Computed values

[hybrid DFT (HSE06)] beta-Mg2P2O7 (C2/m): calculated E_gap = 7.50 eV
[hybrid DFT (HSE06)] SrCaMgSi2O7 (P21): calculated E_gap = 6.31 eV